First-principles data

When orthorhombic Nb1 Pd1 Si1 in Pnma (ε_biax = +2.4% in the (010) plane, all other strains zero) is calculated with PET-OMAD-S (machine-learned potential), the strain energy E_s is 20.18 meV per atom and the mean in-plane stress σ_∥ (positive = tensile) is 8.639 GPa.

We ran PBEsol on trigonal Hg2 S1 Se3 Zn2 in P3m1 (ε_biax = +2.4% in the (0001) plane, all other strains zero) and found that its strain energy E_s is 9.811 meV per atom and its mean in-plane stress σ_∥ (positive = tensile) is 2.793 GPa.

We ran PET-OMat-S (machine-learned potential) on monoclinic Al2 As1 In3 N2 P2 in Pm (uniaxial [001] strain of +1%) and found that its strain energy E_s is 0.843 meV per atom and its σ_uniaxial (tensile > 0) is 1.320 GPa.

When orthorhombic Co1 Fe3 Ni8 in Cmmm ((001)-plane biaxial strain: +0.5%) is calculated with MEAM (force field), the strain energy E_s is 0.522 meV per atom and the mean in-plane stress σ_∥ (positive = tensile) is 1.478 GPa.